- FeMn2CrTi2 (C2/m), using the Zr2CrMn2Fe cell parameters: PBEsol (remark: doubtful; without LO-TO splitting) highest phonon wavenumber at q = 0 (without LO–TO splitting) 324 cm^-1
- CdMg2Zn2STe4 (Cm): AM05 electron effective mass m* 0.13 m0
- Zn4PdHf (P6/mmm): MACE-MPA-0 (machine-learned potential) G_Hill 46.14 GPa, Young's modulus E in the Hill approximation 121.6 GPa, stiffness matrix element C11 203.5 GPa, stiffness matrix element C12 75.81 GPa, stiffness matrix element C13 74.42 GPa, stiffness matrix element C33 151.5 GPa
- Ni5Sc (F-43m): PBEsol E_f -0.3 eV/atom
- Na2KH2F (Amm2): PET-MAD-S 1.6 (machine-learned potential) E_f -1.1 eV/atom
- In4CdSb4S (R3m): B1WC calculated band gap 0.3 eV
- ScPb2NbO6 (Amm2): r2SCAN harmonic mean of the directional hole effective masses 0.622 m0, G_Hill 50.46 GPa, Young's modulus E in the Hill approximation 130.7 GPa, Poisson's ratio (Voigt–Reuss–Hill average) 0.295, polycrystalline P-wave velocity 4.755 km/s
- Mo2AgLaO8 (I-4), under biaxial strain of +1.5% in the (001) plane: r2SCAN V/N 14 Å3/atom